Calculated properties

At the MEAM (force field) level, Ni2Pd [P6_3/mmc, hexagonal] shows a volume of 12.8 A^3/atom.

At the MACE-MPA-0 (machine-learned potential) level, SiGe3C4 [P-43m] (-3% biaxial strain in the (111) plane) shows a volume of 11.4 A^3/atom.

At the PET-OMat-S (machine-learned potential) level, Cd2STe [Cm, monoclinic] shows a volume of 31.0 A^3/atom.

According to PBE, MoWNb2 [Pmm2, orthorhombic] (pressure: 4 GPa) has a volume of 16.6 A^3/atom.